Task: estimate the PET-OMat-S (machine-learned potential) result for Pb_{Ge} in Ba2GeSe4 (P21/m, monoclinic) (on 1 of 4 sublattice sites).
Answer: substitution energy E_sub 1.15 eV

Task: estimate the DFT (r2SCAN) result for a neutral Cu-on-Mg antisite (site 1 of 2) in Mg4Pt5Cu (P4/mmm) (40-atom cell).
Answer: average outward movement of the atoms coordinating the defect site -0.032 Å and largest host-atom relaxation distance 0.080 Å

Measurements on VO2 (P21/c) find a work function of 4.81 eV.
Task: estimate the DFT (r2SCAN) result for the (100) facet of paramontroseite vanadium(IV) oxide (18.5 Å thick film).
Answer: work function 5.95 eV

Q: What does DFT-PBEsol give for a neutral Cu-on-Zn antisite in Ti3CuZn2 (P4/mmm) (24-atom cell, from the pure elements)?
A: The formation energy is 0.41 eV.